When Na₂SrUF₈ (space group I4̄m2) is calculated with r2SCAN+U, the shortest U–F distance is 2.30 Å, the shortest Na–F distance is 2.45 Å and the shortest Sr–F distance is 2.47 Å.